According to r²SCAN+rVV10, erbium-doped HfO2, antipolar orthorhombic phase (Pbca), 6.25% of cation sites doped, 1.56% of oxygen sites vacant as compensation (epitaxial constraint: polar phase (001), biaxial strain 0%, orientation of lowest energy for this phase, 1 SQS, Hf30Er2O63) (remark: not checked against measurements) has an energy referenced to the polar Pca21 film of -15.5 meV per formula unit.